Simulation summary

crystal; space group; functional; average hole effective mass [m0]
orthorhombic Rb2HgTe2; No. 72; r2SCAN+rVV10, averaged at 300 K; 1.48
zinc-blende manganese(II) oxide; -; r2SCAN+U, averaged at 300 K; 4.09
hexagonal LaAgO2; No. 194; r2SCAN, averaged at 300 K; 3.78
Li2ZnSiSe4; Pc; r2SCAN, averaged at 300 K; 1.17
tetragonal RbSn2Cl5; No. 140; r2SCAN+rVV10, averaged at 300 K; 1.86
triclinic lanthanum cobaltite; No. 2; r2SCAN, averaged at 300 K; 4.02
cubic MoSI; No. 216; r2SCAN+rVV10, averaged at 300 K; 5.69